Task: estimate the MACE-MPA-0 (machine-learned potential) result for Sc$_2$GeSi (space group Amm2) (-0.5% biaxial strain parallel to (001)).
Answer: energy difference ΔE with respect to the unstrained lattice 0.683 meV atom⁻¹ and ⟨σ$_∥$⟩ (tension positive) -1.184 GPa

Q: What does DFT-PBEsol give for MnMoB₂ (space group I4̄m2)?
A: The formation enthalpy is -0.5 eV/atom.

Task: estimate the DFT-PBEsol result for MgPdTe4 (space group P21/c).
Answer: crystal density 6.733 g/cm^3, average nearest-neighbor distance ⟨d$_{NN}$⟩ 2.732 Å, lattice parameter along the a axis 6.718 Å, b-axis lattice constant 6.823 Å, lattice parameter c 6.899 Å and β angle of the conventional unit cell 90.66 degrees

Task: estimate the DFT-PBE result for In$_2$Al$_5$As$_5$Sb$_2$ (space group R3m).
Answer: volume 27 Å³/atom